DFT results

Crystal; Space group; Theory; Result
trigonal CsYZnBr6; P312, #149; r2SCAN+rVV10; "electron effective mass in the ab plane 0.70 mₑ; electron effective mass along c 1.5 mₑ"
rhombohedral SrSiF6; R-3, #148; r2SCAN meta-GGA; "Vzz(F) 11.8 ×10²¹ V/m²; asymmetry parameter of the electric field gradient at F 0.11"